metallic rhodium (space group Fm-3m), decohesion at a (111) layer of titanium atoms substituting for rhodium, titanium sheet concentration 4.0/nm², equivalent to 1 in every 4 primitive planar cells, neutral supercell, split at an interlayer distance of 2.19 Å by RPBE on rescaled r²SCAN geometries (remark: not checked against measurements; may be of another magnetic state) => change in rigid work of separation per Ti atom relative to the pure crystal 0.45 eV, critical stress σc for rigid cleavage, estimated at the r²SCAN peak-stress opening 30.2 GPa, relative change in peak traction compared with the pure crystal, estimated at the r2SCAN peak opening 1.4 %